Simulation summary

N12-SX gives Ba2Hf13O22 [Cmce] (lattice fixed to that of Ba2Ti13O22) a computed band gap of 0.00 eV.
r2SCAN+rVV10 predicts that Ti8NiZn3 [P4/mmm] has a computed band gap of 0.00 eV.
HSE06 predicts that Fe3Co2Ni7 [C2] (+2% biaxial strain parallel to (001), zero out-of-plane strain) has a computed band gap of 0.00 eV.
PBEsol predicts that beta-tungsten (under uniaxial strain of -1.5% in the [110] direction, other dimensions fixed) has a computed band gap of 0.00 eV. As measured, unstrained W (β, Pm-3n) has a band gap of 0 eV (a metal, no gap).